Calculated properties

crystal, symmetry, theory, ΔHf [eV/atom]
Pr2Ni2Cd, P4/mbm, r2SCAN meta-GGA, -0.3